{"formula": "FeNiSn", "sg": "Cmcm", "xc": "r2SCAN meta-GGA", "ΔEf [eV atom⁻¹]": 0.00}
{"formula": "Na₂LuBiTe₄ (sodium lutetium bismuth telluride)", "sg": "P2/m, No. 10", "xc": "r2SCAN+rVV10", "magnetic moment [μ_B/atom]": 0.00}
{"formula": "MgHg4S5", "sg": "I-4m2", "case": "(100) surface", "xc": "r2SCAN+rVV10", "surface energy γ [J m⁻²]": 0.44}
{"formula": "InAl2Cl7", "sg": "C2", "case": "(10-1) surface", "xc": "r2SCAN meta-GGA", "surface energy γ [J m⁻²]": 0.07}
{"formula": "MgCr3N4", "sg": "Cmmm", "xc": "r2SCAN meta-GGA", "calculated VBM–CBM gap [eV]": 0.00}
{"formula": "BeRb₂SiTe₂Se₂", "sg": "Fdd2, No. 43", "xc": "r2SCAN+rVV10", "density [g cm⁻³]": 3.95, "decomposition energy (negative if stable) [meV per atom]": 51, "cohesive energy per atom [eV atom⁻¹]": 3.47}
{"formula": "TlIr₃O₆ (thallium iridium oxide)", "sg": "Cmcm, No. 63", "xc": "r2SCAN meta-GGA", "V/N [Å^3/atom]": 16.2}
{"formula": "MoC (molybdenum carbide)", "sg": "I4₁md, No. 109", "case": "(001) facet", "xc": "r2SCAN meta-GGA", "surface energy γ [J m⁻²]": 2.97}
{"formula": "HoNiSi₂ (holmium nickel silicide)", "sg": "Immm, No. 71", "xc": "r2SCAN meta-GGA", "remark": "4f levels left out", "calculated VBM–CBM gap [eV]": 0.00}
{"formula": "intermetallic ErMgAu", "sg": "P-62m, No. 189", "case": "(20-21) facet", "xc": "r2SCAN meta-GGA", "surface energy γ [J m⁻²]": 1.17}
{"formula": "double perovskite In₂MnNiO₆", "case": "(112) facet, on: anion", "xc": "r2SCAN+U", "adsorption energy of atomic hydrogen on a surface anion [eV]": -1.99}
{"formula": "NiO₂ (nickel oxide)", "sg": "Pnnm, No. 58", "xc": "r2SCAN+rVV10", "V/N [Å^3/atom]": 8.4}